r²SCAN predicts that a Ga atom (with a share of the trapped electrons; neighbours O at 1.84, 1.88 and 1.91 Å; nearest metal In at 2.86 Å; 1.61 Å from the defect) at an O vacancy holding one H (charge -1; as H on metal; the missing O was bonded to 3 In; nearest metals Ga at 1.6 Å, In at 2.1 Å, In at 2.1 Å, In at 2.2 Å and In at 3.9 Å) in amorphous In-Ga-Zn oxide (In:Ga:Zn = 10:1:1) (remark: not checked against measurements; a learned potential made the glass; it may ionize in a larger cell; metals trap two of the electrons, and in HSE06 such forms are almost never as stable as charge +1; without the cell's charged background, about 0.2 eV higher per unit of positive charge; with the core hole its sign may differ) has an initial-state Ga 1s core-level shift (CLS) from the mean Ga binding energy in the defect-free film of 0.26 eV and a Ga 1s BE shift (initial state only, same atom, defective minus pristine) of 0.34 eV.